crystal	case	theory	remark	charge state of lowest formation energy with E_F at the silicon valence band edge [e]	stable charge state at the Si CBM [e]
interstitial hydrogen near the Si4O5N2/Si(001) heterointerface	0.0 Å deep in the amorphous Si4O5N2 measured from interface #1, number of Si bonds 1 for charge +1 e and 1 for charge -1 e	r²SCAN	one site in one model; shallow levels aren't counted; includes a wider rearrangement of the stack; its rebonding leaves an atom further out short of a bond	1	-1